| Compound | Space group | System | Theory | Remark | Result |
|---|---|---|---|---|---|
| AlInO3 | R3c | - | HSE06@PBE | - | computed widest gap near the Fermi level 3.804 eV; computed gap between filled and empty levels 3.804 eV |
| KAu4Sn2 | I4/mcm | sodium substitutional on potassium, 1/4 substitution | DFT-r2SCAN | doubtful | substitution energy 0.3 eV |
| BeZnS2 | P-4m2 | - | DFT-PBE | - | volume 17 Å³/atom |
| Rb2MoAgCl6 | Fm-3m | neutral oxygen interstitial, 30-atom simulation cell | DFT-PBEsol | - | largest shift of a host atom 0.207 Å |